DFT results

Crystal & Functional & Nearest-neighbour distance to Au at the saddle point for the most facile hop [Å] & Height above the topmost atom of the clean surface at the saddle point of the lowest-barrier hop [Å] & Bader charge at the transition state of the lowest-barrier hop [e] & Magnitude of the adatom's Hirshfeld magnetic moment (spin only) at the easiest hop's transition state [Bohr magnetons] \\
\hline
a single Sb adatom on Au(100) & r²SCAN+rVV10 & 2.55 & 1.94 & 0.51 & 0.00 \\